DFT results

At the transition-state theory on rev-vdW-DF2//r2SCAN+rVV10 level, the reaction [C6H15O3Si]* + HfCp2Me2 → Me* + [C6H15O3Si]Hf(C5H5)2Me* (HfCp2Me2 = bis(cyclopentadienyl)dimethylhafnium) at a full inhibitor layer of trimethoxy(propyl)silane (bound by Si(nPr)(OMe)3 → SiC6H15O3* + ½ H2; 1.9 per nm²), less one molecule per cell, on Ru (0001), bare (10 Pa gas pressure, 1.57 nm² cell) (remark: not checked against measurements; from a constrained structure, not a true saddle; with estimated vibrations) shows a log10 of the rate constant of the reaction from the adsorbed state in s⁻¹ (250 °C) of -2.9. At the transition-state theory on rev-vdW-DF2//r2SCAN+rVV10 level, the reaction [C6H6N]* + Ru(chd)(CO)3 → [C6H6N]Ru(chd)(CO)2* + CO (Ru(chd)(CO)3 = tricarbonyl(1,3-cyclohexadiene)ruthenium) at a full inhibitor layer of aniline (bound by aniline → C6H6N* + ½ H2; 4.5 per nm²), less one molecule per cell, on TiN(100) (clean surface) (10 Pa gas pressure, 1.78 nm² cell) (remark: not checked against measurements; a spectator ligand has slipped on or left its metal; an unconfirmed saddle; with estimated vibrations) shows a log10 of the rate constant of the reaction from the adsorbed state in s⁻¹ (250 °C) of -11.5. At the transition-state theory on optB88-vdW//r2SCAN+rVV10 level, the reaction Ru(PhEt)(Et-chd) → Ru(PhEt)* + Et-chd (Ru(PhEt)(Et-chd) = (1-ethyl-1,4-cyclohexadiene)(ethylbenzene)ruthenium) at a full inhibitor layer of (dimethylamino)trimethylsilane (bound by SiMe3(NMe2) + H* → SiC3H9* + C2H7N; 2.8 per nm²), less one molecule per cell, on amorphous SiO2 with 4.1 OH per nm² (1.45 nm² cell, gas at 10 Pa) (remark: not checked against measurements; from a constrained structure, not a true saddle; one patch of a glass that a learned potential made; the constraint may raise the top; the slab has a lower form; the true top may be higher; with estimated vibrations) shows a log10 of the rate constant of the reaction from the adsorbed state in s⁻¹ (250 °C) of -12.4. According to transition-state theory on rev-vdW-DF2//r2SCAN+rVV10, the reaction HfCl4 → HfCl3* + Cl* at a full inhibitor layer of aniline (bound by aniline → C6H6N* + ½ H2; 3.5 per nm²) on W(110), with half a layer of O in threefold hollows (2×1) (1.70 nm² cell, gas at 10 Pa) (remark: not checked against measurements; the top may be a constrained point on the way into the layer; with estimated vibrations) has a log10 of the rate constant of the reaction from the adsorbed state in s⁻¹ (250 °C) of -3.2. According to transition-state theory on optB88-vdW//r2SCAN+rVV10, the reaction Mo(PhEt)2 → Mo(PhEt)* + PhEt* (Mo(PhEt)2 = bis(ethylbenzene)molybdenum) at a full inhibitor layer of butylphosphonic acid (bound by BuPO3H2 → PC4H10O3* + ½ H2; 5.9 per nm²), less one molecule per cell, on Mo (110), bare (10 Pa gas pressure, 1.54 nm² cell) (remark: not checked against measurements; a structure isn't fully relaxed; a surface atom is drawn up, over an unknown barrier; from a constrained structure, not a true saddle; its electronic state is in doubt; the inhibitors move aside, over an unknown barrier; the reference layer relaxed to a lower form; with estimated vibrations) has a log10 of the rate constant of the reaction from the adsorbed state in s⁻¹ (250 °C) of -68.8. According to transition-state theory on rev-vdW-DF2//r2SCAN+rVV10, the reaction Hf(NMe2)4 → Hf(NMe2)3* + NMe2* (Hf(NMe2)4 = tetrakis(dimethylamido)hafnium) at a full inhibitor layer of aniline (bound by aniline + OH* → C6H6N* + H2O; 4.6 per nm²) on hydroxylated monoclinic HfO2(-111), with 2.3 terminal OH and 2.3 bridging OH per nm² (1.31 nm² cell, gas at 10 Pa) (remark: not checked against measurements; from a constrained structure, not a true saddle; the inhibitors move aside, over an unknown barrier; with estimated vibrations) has a log10 of the rate constant of the reaction from the adsorbed state in s⁻¹ (250 °C) of -112.0. At the transition-state theory on rev-vdW-DF2//r2SCAN+rVV10 level, the reaction O-H* + MoCl5 → O-MoCl4* + HCl at a full inhibitor layer of pinacolborane (bound by HBpin + H* → BC6H12O2* + H2; 2.7 per nm²), less one molecule per cell, on amorphous Al2O3 with 7.2 OH per nm² (1.11 nm² cell, gas at 10 Pa) (remark: not checked against measurements; one patch of a glass that a learned potential made; the slab has a lower form; with estimated vibrations) shows a log10 of the rate constant of the reaction from the adsorbed state in s⁻¹ (400 °C) of 4.9. At the transition-state theory on rev-vdW-DF2//r2SCAN+rVV10 level, the reaction Ru(chd)(CO)3 → Ru(CO)3* + chd* (Ru(chd)(CO)3 = tricarbonyl(1,3-cyclohexadiene)ruthenium) at a full inhibitor layer of pyridine (bound by pyridine → C5H4N* + ½ H2; 4.7 per nm²) on bare Cu(111) (1.48 nm² cell, gas at 10 Pa) (remark: not checked against measurements; a surface atom is drawn up, over an unknown barrier; from a constrained structure, not a true saddle; with estimated vibrations) shows a log10 of the rate constant of the reaction from the adsorbed state in s⁻¹ (250 °C) of -18.7. According to transition-state theory on ωB97M-V//r2SCAN+rVV10, the reaction F* + Hf(NEtMe)4 → NEtMe* + HfF(NEtMe)3 (Hf(NEtMe)4 = tetrakis(ethylmethylamido)hafnium) on amorphous Si₃N₄ bearing 4.3 fluorine atoms and 4.3 NH groups per square nanometer (10 Pa gas pressure, 1.16 nm² cell) (remark: r2SCAN+rVV10 missed its lab check on sticking probabilities; crowded by its periodic images; its edge-sharing tetrahedra may be unusually reactive; one patch of a glass that a learned potential made; the slab has a lower form; with estimated vibrations) has a log10 of the rate constant of the reaction from the adsorbed state in s⁻¹ (250 °C) of 3.3.